| formula | space group | system | functional | remark | substitution energy E_sub [eV] |
|---|---|---|---|---|---|
| Ba2Mg6In | C2/m | La substituting for Ba, 1 in 8 | r2SCAN+SOC | doubtful: it includes the strain energy of another functional's geometry | 0.0 |
| Hf2TiS4Se2 | P-3m1 | As substituting for Se, 1 in 8 | mBEEF | doubtful: it includes the strain energy of another functional's geometry | 2.3 |
| tetragonal Ga4Ca | I4/mmm | Sr incorporated on the Ca sublattice (Sr(Ca)), 1-in-9 replacement | r2SCAN+SOC | doubtful: it includes the strain energy of another functional's geometry | -0.3 |
| hexagonal In2ZnMg6 | P-62m | Cu incorporated on the Mg sublattice (Cu(Mg)) (12-fold site), 1-in-18 replacement | rev-vdW-DF2 | doubtful: it includes the strain energy of another functional's geometry | 0.4 |